Compound; Symmetry; Functional; Remark; Result
trigonal ordered CsLaS₀.₅Se₁.₅; P3m1; HSE06; -; theoretical minimum direct band gap 3.365 eV
hexagonal ordered V₂In₀.₅Ga₀.₅C; P6̄m2; MACE-MPA-0 (machine-learned potential); without LO-TO splitting; highest Γ-point phonon frequency 547 1/cm